Relaxed structures from a DFT study of the gas-phase ligand exchange WOF4 + Ga(CH3)3 → WO(CH3)F3 + Ga(CH3)2F

They can include metastable forms and fragments. Learned potentials proposed many of the starting structures.

The products' complex (3 C, 4 F, 1 Ga, 9 H, 1 O and 1 W atoms, singlet), relaxed in ωB97X-D3(BJ):
19
pbc="F F F"
W -1.376 0.368 1.499
F 0.489 -0.33 1.195
F -0.821 0.989 -0.514
F -0.361 1.923 1.825
F -3.008 1.125 1.149
O -1.596 -0.274 3.028
Ga 1.005 0.369 -0.659
C 0.974 -1.217 -1.79
H 1.934 -1.364 -2.307
H 0.184 -1.124 -2.552
H 0.763 -2.114 -1.189
C 2.195 1.866 -0.321
H 1.762 2.522 0.447
H 2.355 2.451 -1.239
H 3.176 1.51 0.03
C -1.833 -1.438 0.468
H -1.73 -1.341 -0.62
H -1.224 -2.277 0.832
H -2.889 -1.641 0.719

The products' complex (3 C, 4 F, 1 Ga, 9 H, 1 O and 1 W atoms, singlet), relaxed in ωB97X-V:
19
pbc="F F F"
W -1.384 0.362 1.511
F 0.477 -0.329 1.188
F -0.809 0.971 -0.511
F -0.381 1.927 1.819
F -3.013 1.119 1.162
O -1.593 -0.276 3.043
Ga 1.026 0.375 -0.68
C 0.999 -1.213 -1.808
H 1.971 -1.382 -2.298
H 0.232 -1.106 -2.593
H 0.752 -2.106 -1.212
C 2.203 1.876 -0.318
H 1.759 2.525 0.451
H 2.37 2.47 -1.231
H 3.185 1.524 0.039
C -1.861 -1.445 0.479
H -1.782 -1.343 -0.612
H -1.24 -2.286 0.824
H -2.912 -1.661 0.748

An intermediate (3 C, 4 F, 1 Ga, 9 H, 1 O and 1 W atoms, singlet), relaxed in ωB97X-D3(BJ):
19
pbc="F F F"
W -0.269 -1.2 1.875
F 1.5 -0.683 2.093
F -2.015 -1.216 1.246
F 0.238 -1.702 0.08
F -0.775 -0.216 3.352
O -0.197 -2.728 2.538
Ga 0.175 0.225 -0.871
C 2.08 0.449 -1.259
H 2.414 -0.247 -2.044
H 2.685 0.272 -0.356
H 2.289 1.473 -1.61
C -0.384 1.2 0.855
H 0.323 1.448 1.66
H -0.372 2.117 0.231
H -1.413 1.187 1.244
C -1.34 -0.057 -2.076
H -1.089 -0.766 -2.88
H -2.209 -0.447 -1.526
H -1.64 0.892 -2.551
